First-principles data

formula & symmetry & system & functional & remark & isotropic ²⁷Al hyperfine coupling a [MHz] & axial ²⁷Al hyperfine coupling b (A∥ = a + 2b) [MHz] \\
\hline
wurtzite aluminium nitride & No. 186 & Ir$_{Al}$, charge -2, spin 1, about C3v symmetry, nucleus: Al with 4 N at 1.82 to 1.91 Å, 3.48 Å from the atom with the most spin, mean of 3 alike & r²SCAN on HSE06 geometries & the isotropic part lacks core polarization & -2.79 & 0.29 \\